crystal, space group, system, theory, remark, result, measured
BaAgAsTe₃, "P2₁/m, monoclinic", "La_Ba, 1 out of 4", DFT-HSE06, -, computed widest gap in the density of states around EF 0.432 eV; computed electronic gap between occupied and empty levels 0.000 eV, -
BiGaO₃, "Pmc2₁, orthorhombic", -, AK13, -, computed widest gap in the density of states around EF 3.613 eV; computed electronic gap between occupied and empty levels 3.613 eV, -
LiIO₃, "P3, trigonal", -, DFT-r2SCAN, -, computed widest gap in the density of states around EF 4.200 eV; computed electronic gap between occupied and empty levels 4.200 eV, LiIO3 (P63): band gap = 4.37 eV (298 K)
Pb5S4Te, Immm, -, DFT-HSE06, -, computed widest gap in the density of states around EF 0.625 eV; computed electronic gap between occupied and empty levels 0.625 eV, -
RbLiCrO₄, "P6₃, hexagonal", -, DFT (LDA), -, computed widest gap in the density of states around EF 2.961 eV; computed electronic gap between occupied and empty levels 2.961 eV, -
TaVO₅, "P4/nmm, tetragonal", -, DFT-PBEsol, -, computed widest gap in the density of states around EF 1.781 eV; computed electronic gap between occupied and empty levels 1.781 eV, -
ZnTe, F-43m, "Ti substituting for Zn, 1 in 16", r²SCANh, -, computed widest gap in the density of states around EF 1.820 eV; computed electronic gap between occupied and empty levels 1.820 eV; cell spin magnetic moment 2 μ_B; largest single-site spin moment (m_max) 1.669 μ_B, "undoped ZnTe (cubic, F-43m): band gap = 2.26 eV (300 K)"
ScSbSe₂Te, "P1, triclinic", "Pb_Sb (next to 6 Se), 1 out of 6", rVV10, -, computed widest gap in the density of states around EF 0.265 eV; computed electronic gap between occupied and empty levels 0.000 eV, -
Mg₇NiO₈, "P4/mmm, tetragonal", -, DFT-HSE06, -, computed widest gap in the density of states around EF 3.589 eV; computed electronic gap between occupied and empty levels 3.589 eV; largest single-site spin moment (m_max) 1.749 μ_B, -
MgGeP₂, "I4̄2d, tetragonal", "Na_Mg, 1 out of 8", DFT-HSE06, -, computed widest gap in the density of states around EF 1.647 eV; computed electronic gap between occupied and empty levels 0.000 eV; cell spin magnetic moment 1 μ_B; largest single-site spin moment (m_max) 0.109 μ_B, "undoped MgGeP2 (sphalerite, F-43m): band gap = 2.0 eV"
chalcopyrite AgAlSe₂, -, -, r²SCAN0, -, computed widest gap in the density of states around EF 3.270 eV; computed electronic gap between occupied and empty levels 3.270 eV, band gap = 2.55 eV (chalcopyrite)
InPb₂I₅, "Fmmm, orthorhombic", -, DD-RSH-CAM, -, computed widest gap in the density of states around EF 2.636 eV; computed electronic gap between occupied and empty levels 2.636 eV, -
Ti₂VO₆, "P4₂/mnm, tetragonal", -, HSE03, doubtful, computed widest gap in the density of states around EF 1.943 eV, -
ordered Mg₀.₂Zn₀.₈Se₀.₈Te₀.₂, "Cm, monoclinic", "neutral Liᵢ, 30-atom simulation cell", DFT-r2SCAN, -, computed widest gap in the density of states around EF 1.801 eV; computed electronic gap between occupied and empty levels 0.000 eV, -
MgCrF6, P312, "neutral Cr interstitial, 24-atom cell", DFT-HSE06, -, computed widest gap in the density of states around EF 4.392 eV; computed electronic gap between occupied and empty levels 4.392 eV; cell spin magnetic moment 12 μ_B; largest single-site spin moment (m_max) 2.594 μ_B, -
Fr2NiCl6, Fm-3m, "neutral Cl vacancy, 36-atom cell", DFT-PBEsol, -, computed widest gap in the density of states around EF 0.313 eV; computed electronic gap between occupied and empty levels 0.313 eV, -